First-principles data

DFT-r2SCAN run on rhombohedral gallium niobium selenide GaNb₄Se₈ in R3m, No. 160 (remark: the magnetic order is undecided) finished: total magnetic moment per atom = 0.08 Bohr magnetons per atom
DFT-r2SCAN run on ScFe6Sn5Ge in P-6m2 finished: total magnetic moment per atom = 0.00 Bohr magnetons per atom
r²SCAN+D4 run on rhombohedral YNHCl in R3̄m, No. 166 finished: total magnetic moment per atom = 0.00 Bohr magnetons per atom
HSEsol run on tetragonal Cd₁₆PbGe₁₅As₃₂ in P4̄, No. 81 finished: total magnetic moment per atom = 0.00 Bohr magnetons per atom
HSEsol run on triclinic Bi₃Sb₃F₂₂ in P1, No. 1 finished: total magnetic moment per atom = 0.00 Bohr magnetons per atom
DFT-r2SCAN run on orthorhombic RbK₂SeF in Pna2₁, No. 33 finished: total magnetic moment per atom = 0.00 Bohr magnetons per atom
r²SCAN+rVV10 run on monoclinic Na₇Cu₂Ag₂TlAs₄ in Cm, No. 8 finished: total magnetic moment per atom = 0.00 Bohr magnetons per atom
DFT-r2SCAN run on trigonal dysprosium copper sulfide Dy₄Cu₆S₉ in P3̄m1, No. 164 (remark: 4f moments left out) finished: total magnetic moment per atom = 0.00 Bohr magnetons per atom
DFT-r2SCAN run on orthorhombic hafnium niobium silicide Hf₂Nb₃Si₄ in Pnma, No. 62 finished: total magnetic moment per atom = 0.00 Bohr magnetons per atom
DFT-r2SCAN run on tetragonal actinium palladium silicide Ac₂Pd₆Si in P4mm, No. 99 finished: total magnetic moment per atom = 0.00 Bohr magnetons per atom
DFT-r2SCAN run on rhombohedral Th₂CTe in R3̄m, No. 166 finished: total magnetic moment per atom = 0.00 Bohr magnetons per atom
DFT-r2SCAN run on tetragonal tantalum nitride Ta₂N₃ in P4̄m2, No. 115 finished: total magnetic moment per atom = 0.00 Bohr magnetons per atom
DFT-r2SCAN run on tetragonal TaGa₂Al intermetallic in I4/mmm, No. 139 finished: total magnetic moment per atom = 0.00 Bohr magnetons per atom
r²SCAN+U run on LiAlCr3VO8 in R3m (remark: the magnetic order is undecided) finished: total magnetic moment per atom = 0.00 Bohr magnetons per atom
r²SCAN+rVV10 run on cubic thallium bismuth tin telluride TlBiSn₆Te₈ in Fm3̄m, No. 225 finished: total magnetic moment per atom = 0.00 Bohr magnetons per atom
r²SCAN+rVV10 run on monoclinic (H₃O)₃Cd₃(HCl)₃I₆ClF₂ in Cm, No. 8 finished: total magnetic moment per atom = 0.00 Bohr magnetons per atom
DFT-r2SCAN run on Lu5Co6Ni5 in Imm2 finished: total magnetic moment per atom = 0.51 Bohr magnetons per atom
DFT-PBEsol run on monoclinic lithium copper nickel telluride Li₂Cu₁₂Ni₂Te₁₅ in Pm, No. 6 finished: total magnetic moment per atom = 0.00 Bohr magnetons per atom
DFT-r2SCAN run on monoclinic AgCuSe (silver copper selenide) in C2/m, No. 12 finished: total magnetic moment per atom = 0.00 Bohr magnetons per atom
DFT-r2SCAN run on K5Hf12N18 in P2/m finished: total magnetic moment per atom = 0.00 Bohr magnetons per atom
DFT-r2SCAN run on monoclinic MgV₂Si₄O₁₀F₂ in C2/m, No. 12 finished: total magnetic moment per atom = 0.00 Bohr magnetons per atom
DFT-PBEsol run on alpha-bismuth(III) arsenate finished: total magnetic moment per atom = 0.00 Bohr magnetons per atom
DFT-r2SCAN run on tetragonal ZrPt intermetallic in P4/nmm, No. 129 (remark: the magnetic order is undecided) finished: total magnetic moment per atom = 0.26 Bohr magnetons per atom
DFT-r2SCAN run on tetragonal Sr₂Y₂Sc₆In₄O₃ in I4/mmm, No. 139 finished: total magnetic moment per atom = 0.00 Bohr magnetons per atom
r²SCANh run on tetragonal zinc gold indium sulfide Zn₁₄AuInS₁₆ in I4̄2m, No. 121 finished: total magnetic moment per atom = 0.00 Bohr magnetons per atom
DFT-HSE06 run on triclinic Na₁₂Nb₄O₁₅(O₂) in P1, No. 1 finished: total magnetic moment per atom = 0.00 Bohr magnetons per atom
optB86b-vdW run on trigonal Al₇Ge₁₃Si₄Te₈ in P3m1, No. 156 finished: total magnetic moment per atom = 0.00 Bohr magnetons per atom
r²SCAN+rVV10 run on orthorhombic iron aluminum vanadium oxide FeAlVO₄ in Imma, No. 74 finished: total magnetic moment per atom = 0.29 Bohr magnetons per atom
DFT-r2SCAN run on trigonal Pb₂TeO₆ in P312, No. 149 finished: total magnetic moment per atom = 0.00 Bohr magnetons per atom
DFT-r2SCAN run on tetragonal rubidium cadmium trifluoride finished: total magnetic moment per atom = 0.00 Bohr magnetons per atom
DFT-r2SCAN run on hexagonal lead scandium hafnium nitride Pb₂Sc₅Hf₂N₆ in P6₃/mmc, No. 194 finished: total magnetic moment per atom = 0.00 Bohr magnetons per atom
r²SCAN+rVV10 run on SrSiN2 in P21/c finished: total magnetic moment per atom = 0.00 Bohr magnetons per atom